Calculations on scission of surface-bound CNH into surface-bound NH and a carbon adatom on Mo(321) with RPBE//rev-vdW-DF2 yield an activation energy (E_a) relative to the adsorbed reactant state of 0.88 eV.
Calculations on the reaction H* + H* → H2(g) (recombinative desorption) at neighbouring atoms of two dimers in one row (Si-H and Si-H) on H-terminated Si(001)-(2×1) with a subsurface P neighbour (one atom, just below the reaction site) (lateral cell area of 2.36 nm²) with transition-state theory on HSE06-D3(BJ)//r²SCAN+rVV10 (remark: r2SCAN+rVV10 missed its lab check on barriers; its electronic state is in doubt) yield a decadic logarithm of the kinetic constant for passing over the barrier, k in s⁻¹, at 400 °C of 0.9, a decadic logarithm of the kinetic constant for passing over the barrier, k in s⁻¹, at 600 °C of 3.8, a decadic logarithm of the kinetic constant for passing over the barrier, k in s⁻¹, at 800 °C of 5.6 and a decadic logarithm of the kinetic constant for passing over the barrier, k in s⁻¹, at 1000 °C of 6.9.
Calculations on F in place of one Co atom in the top plane of the Co/Si-terminated CoSi2(110) surface (F relaxes off the site) with rev-vdW-DF2 (remark: this method missed its lab check on pure metals) yield an energy to replace cobalt with fluorine, using ferromagnetic solid cobalt and gas-phase HF minus ½ H2 as reservoirs of -0.08 eV and a segregation energy relative to the equivalent site 3.8 Å below the surface (negative if this site is favored) of -2.48 eV.
With DFT-r2SCAN, we obtain for a Zn atom (bonded to 5 O; 3.64 Å from the defect) at an O vacancy holding two H (charge +2; as one H on metal and a hydroxyl; the missing O was bonded to 4 In; nearest metals In at 2.1 Å, In at 2.3 Å, In at 2.6 Å, In at 2.6 Å and In at 3.3 Å) in amorphous In-Ga-Zn oxide (In:Ga:Zn = 4:2:3) (remark: such values missed their lab check; a learned potential made the glass) a ⁶⁷Zn quadrupole coupling constant (C_Q) of 8.7 MHz and a quadrupolar asymmetry of 0.36.
Calculations on tetrakis(dimethylamido)molybdenum adsorbed on a full inhibitor layer of acetic acid (bound by AcOH + OH* → C2H3O2* + H2O; 3.4 per nm²) on amorphous SiO2 with 4.1 OH per 100 Å² of surface (slab cell with a surface area of 1.45 nm²) with transition-state theory on optB88-vdW//r²SCAN+rVV10 (remark: not checked against measurements; one patch of a glass that a learned potential made; the slab has a lower form; with estimated vibrations) yield a decadic logarithm of the molecular desorption rate constant in s⁻¹ at 150 °C of 11.2.
With r²SCAN-D4/SMD//B3LYP-D4, we obtain for aqueous-phase scission of the germanium–oxygen bond in GeF3-OGe(OH)3 (a molecular model for GeO2) by the F⁻ ion (3 added explicit waters, c(etchant) = 1 mol/L, associative path instead of the lowest path located) (remark: this method missed its lab check; rough, as a constrained structure stands in for a saddle) a Gibbs free energy barrier at 25 °C (largest rise from the reactants or any preceding minimum) of 36.8 kJ mol⁻¹.
Calculations on the reaction Al-N + HCl → Al-Cl + H-N of one molecule with one Al-N bond in AlN in non-crystalline form (for one 1.85 Å bond chosen for a low-energy transition state, attacked Al bonded to 4 N, leaving N bonded to 4 Al at 88°, 92° and 113° to that bond) with r²SCAN+rVV10 (remark: a learned potential made the glass; other bonds change too; the molecule falls apart with no barrier; the attacked bond doesn't fully break) yield a ZPE-corrected minus uncorrected reaction energy (both measured from the free gas and the empty glass) of 0.16 eV.
With optB88-vdW//rev-vdW-DF2, we obtain for the reaction 1/2 [RhCl(PF3)2]2(g) + 3/2 SiH2Cl2(g) → RhSi(s) + 2 PF3(g) + 1/2 SiCl2(g) + 3 HCl(g) (remark: this method missed its lab check, putting depositions too far uphill) a ZPE-uncorrected reaction energy (electronic energies only) of 1.85 eV, a reaction Gibbs energy at 200 °C with all gaseous species at partial pressures of 1 bar of -0.78 eV, a reaction Gibbs energy at 300 °C with all gaseous species at partial pressures of 1 bar of -1.27 eV and a reaction Gibbs energy at 400 °C with all gaseous species at partial pressures of 1 bar of -1.77 eV.
Calculations on gaseous SnCl3(OH)⁺ (doublet, cation of: trichloro(hydroxo)tin) with ωB97X-D3(BJ) yield a maximum Hirshfeld spin population on a single Cl atom of 0.40 and a Hirshfeld spin population on the hydroxo ligand of 0.60.
With DFT-r2SCAN, we obtain for O at a vacancy trap on the Al sublattice of RuAl (ruthenium aluminide) (Pm-3m) (2 Al and 2 Ru around O, one Ru hop giving V_Ru + Ru_Al, vacancy E_f included, O uptake from H2O with H2 evolution, removed Al relative to its elemental phase) (remark: not checked against measurements) a heat of solution without zero-point correction of 4.56 eV and a solution energy E_sol including zero-point energy of 4.33 eV.
Calculations on W(N(CH3)2) adsorbed on Si-terminated tetragonal WSi2(112) with rev-vdW-DF2 (remark: this method missed its lab check) yield a formation energy (reference phases: W(s), CH4(g), NH3(g), H2(g)) of 1.39 eV.
With rev-vdW-DF2//r²SCAN+rVV10, we obtain for the etch step (*Ge)2(*GeH)GeH + H2O(g) + H2O(g) → (*Ge)2GeH(OH) + *GeH2 + H2O(g) (H2O breaking the Ge-Ge dimer bond, with a second H2O as the proton's relay) on H-terminated Ge(100)-(2×1) (one H per dimer atom) (1.28 nm² slab model) (remark: r2SCAN+rVV10 missed its lab check on barriers) an activation barrier relative to the adsorbed reactants of 1.01 eV, a transition-state energy relative to the separated reactants of 0.48 eV, a reverse barrier height measured from the adsorbed product state of 0.73 eV and a largest forward energy span between any two states of the reaction profile, including desorption of 1.01 eV.
Calculations on the Cl⁻ + HCO⁺ ion-pair channel of gas-phase HCOCl under electron impact with ωB97M-V//ωB97X-D3(BJ) (remark: not checked against measurements) yield a thermochemical reaction threshold ΔE(0 K) of 8.15 eV.
Calculations on interstitial H near the interface of amorphous HfO2 on amorphous InGaZnO4 (1.3 Å into the amorphous HfO2 from interface 1, bonded to 1 O at charge +1, bonded to 2 Hf at charge -1) with DFT-r2SCAN (remark: one site in one model; one charge is only metastable; includes a wider rearrangement of the stack; its depth differs with its charge; the same calculation in HSE06 missed its lab check) yield a (+1/-1) charge transition level above the VBM of amorphous InGaZnO4 of 2.83 eV.
Calculations on acid-assisted (H3O⁺) Si–N bond breaking by H2O at Si(NH2)2-NH in the Si3N4 model ring Si(NH2)2NH(SiH2NH)2 in aqueous medium (3 added explicit waters, c(etchant) = 1 mol/L, associative path instead of the lowest path located) with LC-ωPBE-D3(BJ)/SMD//B3LYP-D4 (remark: this method missed its lab check; ωB97M-V's Si-N barriers are far below those from measured etch rates) yield a Gibbs free energy barrier at 25 °C (largest rise from the reactants or any preceding minimum) of 35.1 kJ mol⁻¹.
With HSE06 on r²SCAN+rVV10 geometries, we obtain for wurtzite GaN alloyed with In at 33.3% of the cation sites ((0001) film under +2% biaxial strain, one quasirandom Ga32In16N48 supercell, lowest of the unconstrained polarization-reversal paths found, 48 f.u. reversed) a calculated E_gap (at the transition state) of 1.9 eV.
Calculations on Cl substituting for Si at the coincidence interface of C54 TiSi2(001) with Ti-terminated TiN(111) (one solute atom in 1.38 nm², cells matched 7:19 at the surfaces, in-plane twist 4.2°, TiN strains -3.1% and -3.6%, abc setting ordered shortest to longest) with RPBE (remark: the same calculation in r2SCAN missed its lab check; an idealized interface, with no sites tried inside the TiN; the host has moments that may be an artifact; the interface was relaxed in a higher electronic state; the fracture surfaces are metastable; the conductor would break within itself first) yield a Rice-Wang embrittlement energy per solute atom, signed negative for embrittlers and positive for cohesion enhancers, solute ending up on the TiSi2 fracture surface of -1.66 eV.
With RPBE + a Boltzmann size-effect model, we obtain for Al3Ni (Pnma) (averaged over orientations, single crystal with fully diffuse surfaces) (remark: not checked against measurements; its bulk resistivity comes from a calculation that missed its lab check) a thin-film resistivity at 295 K and 5 nm thickness of 29.4 μΩ cm, a thin-film resistivity at 295 K and 10 nm thickness of 21.9 μΩ cm, a thin-film resistivity at 295 K and 20 nm thickness of 17.9 μΩ cm and a thin-film resistivity at 295 K and 50 nm thickness of 15.4 μΩ cm.
With scalar-relativistic r²SCAN, we obtain for the O + Fe system (two neutral atoms in free space) (different orbitals for different spins, lowest state found) a ⟨S²⟩ value at R = 0.125 Å of 2.05, a ⟨S²⟩ value at R = 0.15 Å of 2.13, a ⟨S²⟩ value at R = 0.2 Å of 2.10, a ⟨S²⟩ value at R = 0.25 Å of 2.08, a ⟨S²⟩ value at R = 0.3 Å of 2.09 and a ⟨S²⟩ value at R = 0.35 Å of 2.10.
With RPBE on rescaled r²SCAN geometries, we obtain for a self-supporting film (orientation (100), thickness 1.02 nm) of Al3Sc (scandium trialuminide) (Pm-3m) (5-atomic-layer slab with two Al-terminated surfaces) a density of states at the Fermi level of 0.350 states/(eV atom).
With scalar-relativistic r²SCAN, we obtain for the Sc + Ni system (two neutral atoms in free space) (best candidate found for the electronic ground state) a HOMO energy at 1.1 Å of -3.02 eV, a HOMO energy at 1.2 Å of -2.99 eV, a HOMO energy at 1.3 Å of -2.93 eV, a HOMO energy at 1.4 Å of -3.28 eV, a HOMO energy at 1.5 Å of -3.33 eV and a HOMO energy at 1.6 Å of -3.37 eV.
Calculations on an inhibitor layer of 2,2,6,6-tetramethyl-3,5-heptanedione (enol) (bound by Hthd + OH* → C11H19O2* + H2O) on amorphous Al2O3 with 7.2 OH per 100 Å² of surface (slab cell with a surface area of 1.11 nm²) with optB88-vdW//r²SCAN+rVV10 (remark: r2SCAN+rVV10 missed its lab check on layers' densities and losses; one patch of a glass that a learned potential made; the slab has a lower form) yield a ΔE per molecule added, θ = 0 → 0.9 nm⁻² of -1.08 eV, a ΔE per molecule added, θ = 0.9 → 1.8 nm⁻² of -1.15 eV and a ΔE per molecule added, θ = 1.8 → 2.7 nm⁻² of 3.07 eV.
Calculations on a free-standing (110) film of 8 cation layers cut from rutile (P42/mnm) TiO2 (bare) with one-shot HSE06 on r²SCAN+rVV10 orbitals and geometries (remark: not checked against measurements; one-shot gaps come out too wide in this compound; the k-mesh can miss a band edge) yield an EA (average of both surfaces) of 4.36 eV and a calculated E_gap (counting any surface states) of 3.9 eV.
With r²SCAN ΔSCF on HSE06 geometries, we obtain for the mean line of the regular O atoms inside the amorphous SiO2 in a stack of nitrided SiO2 on the 4H-SiC{0001} faces (remark: one small model of the interface) an O 1s BE (vs. 4H-SiC VBM, calibrated to one measured line) of 531.33 eV.
Calculations on the gas-phase reaction [AlMe2I]2 → 2 AlMe2I with a collision-limit estimate on ωB97M-V//PBE0-D3(BJ) (remark: not checked against measurements) yield a log10 of the upper-bound first-order rate constant (s⁻¹) in the high-pressure limit at 200 °C of 6.9, a log10 of the upper-bound first-order rate constant (s⁻¹) in the high-pressure limit at 300 °C of 9.0 and a log10 of the upper-bound first-order rate constant (s⁻¹) in the high-pressure limit at 400 °C of 10.5.
Calculations on TiPt8 (I4/mmm) with LAK (remark: not checked against measurements) yield a (ρ₀λ)_a, constant mean free path of 7.93 ×10⁻¹⁶ Ω m², a resistivity–mean free path product for transport along c, constant-λ approximation of 7.04 ×10⁻¹⁶ Ω m² and a product of bulk resistivity and electron mean free path, averaged over current directions, with constant mean free path of 7.61 ×10⁻¹⁶ Ω m².
With DFT-PBEsol, we obtain for adsorbed atomic Si on Hf/Si-terminated HfSi2(001) (C49 structure) (unreconstructed surface) (remark: the same calculation in r2SCAN missed its lab check on pure metals' adatoms; this ideal face wouldn't be stable in equilibrium) a migration barrier along [100] of 0.42 eV and a migration barrier along [100] relative to the lowest metastable state on the path of 0.06 eV.
Calculations on an N atom (bonded to 2 C, and to Ru of the surface) of intact adsorbed pyridine on bare Ru(0001) surface (at a coverage of 0.99/nm²) with r²SCAN ΔSCF on r²SCAN+rVV10 geometries (remark: not checked against measurements) yield a core-level N 1s binding-energy shift (relative to N bonded to 2 C in gaseous pyridine, after adding the adsorbate-free surface's work function) of -1.42 eV, an initial-state part of the N 1s shift (relative to N bonded to 2 C in gaseous pyridine, after adding the adsorbate-free surface's work function) of 1.78 eV and a final-state (screening) part of the N 1s shift (relative to N bonded to 2 C in gaseous pyridine, after adding the adsorbate-free surface's work function) of -3.20 eV.
Calculations on CH3OH adsorbed on Si-terminated C49-TiSi2(021) (axes a < c < b) with detailed balance with unit sticking on rev-vdW-DF2 (remark: this method missed its lab check on binding energies) yield a log₁₀ of the desorption rate coefficient in s⁻¹ at 200 °C of 11.1, a log₁₀ of the desorption rate coefficient in s⁻¹ at 300 °C of 11.8 and a log₁₀ of the desorption rate coefficient in s⁻¹ at 400 °C of 12.3.
Calculations on the initial uptake of tricarbonyl(trimethylenemethane)ruthenium after the inhibitor pyridine (100 Pa; a layer with a one-molecule gap in each cell wherever it stays) on bare C54-TiSi2(001) substrate against an amorphous SiO2 substrate with 4.1 × 10¹⁴ OH/cm² (precursor pressure at the surface 10 Pa) with transition-state theory on r²SCAN+rVV10 (no better than guessing on published processes) (remark: this method missed its lab check on sticking probabilities; first steps on ideal surfaces, not a film's selectivity; one patch of a glass that a learned potential made; the reference surface relaxed to a lower form; the slab has a lower form; this approach missed its lab check on selectivity; uptake on TiSi2(001) is rough) yield a log₁₀ of the uptake selectivity ratio, TiSi2(001) over SiO2, at 150 °C of -15.2.
Calculations on PF3 adsorbed on Ni-terminated δ-Ni2Si(100) (axes b < a < c) with RPBE//rev-vdW-DF2 (remark: the same calculation in rev-vdW-DF2 missed its lab check) yield an E_ad (negative = bound) of -1.16 eV and a formation energy E_f with respect to gaseous HF, PH3 and H2 of -2.18 eV.
With CCSD(T)//ωB97X-D3(BJ), we obtain for electron-impact ion-pair formation from gas-phase Zr(SH)2 yielding Zr(SH)⁺ and SH⁻ (remark: not checked against measurements; a ground state's spin is unsure) a thermochemical reaction threshold ΔE(0 K) of 8.26 eV.